DFT results

Compound & Symmetry & System & Method & Remark & VBM depth below vacuum [eV] & expt. \\
\hline
monoclinic K$_2$Li$_2$HfSe$_4$ & C2/m & (010) face, film 4.0 angstroms in thickness & r2SCAN & - & 4.94 & - \\
orthorhombic YAlN$_2$ & Pna2$_1$ & (100) face, film 11.9 angstroms in thickness & mBEEF & - & 3.39 & - \\
rhombohedral BSe & R$\bar{3}$m & two-dimensional (2D) nanosheet, 2 monolayers & LDA & - & 5.41 & - \\
rhombohedral CsCrTe$_2$ & R$\bar{3}$m & (11$\bar{2}$0) face, film 8.3 angstroms in thickness & HSEsol & - & 3.81 & - \\
orthorhombic ThCrS$_3$ & Pnma & (001) face, film 8.8 angstroms in thickness & HSE06 & not the ground state & 4.54 & - \\
InAlSe$_3$ & - & two-dimensional (2D) nanosheet & HSE06 & doubtful & 6.82 & - \\
tetragonal AgCl & P4$_2$/mnm & (100) face, film 3.5 angstroms in thickness & mTASK & - & 5.13 & AgCl (Fm-3m): ionisation energy 6 eV (photoemission threshold) \\
Fr2NiCl6 & Fm-3m & (110) surface, 10.9 Å film & r2SCAN & - & 6.90 & - \\
trigonal Ba$_2$NH & P$\bar{3}$m1 & (11$\bar{2}$0) face, film 9.6 angstroms in thickness & r2SCAN & - & 1.84 & - \\
monoclinic CaH$_2$PbO$_2$Br$_2$ & Cm & (010) face, film 7.8 angstroms in thickness & LDA & - & 6.20 & - \\
monoclinic Mg$_2$VBr$_6$ & C2/m & two-dimensional (2D) nanosheet, 1L nanosheet & TASK & - & 5.41 & - \\
Ga2GeO5 & Cmcm & (010) surface, 9.8 Å film & HSE06 & - & 9.00 & - \\
orthorhombic CaO$_4$Cl$_2$ & Ccce & two-dimensional (2D) nanosheet, 1L nanosheet & r²SCAN+D3(BJ) & - & 5.08 & - \\
KHO & P21/c & (010) surface, 9.8 Å film & r²SCAN+rVV10 & - & 4.30 & - \\
monoclinic K$_2$HgSeTe & P2$_1$/m & (010) face, film 9.1 angstroms in thickness & PBEsol & - & 4.71 & - \\
orthorhombic Cd$_2$ZnSe$_3$ & Cmc2$_1$ & (110) face, film 4.1 angstroms in thickness & PBEsol & - & 5.96 & - \\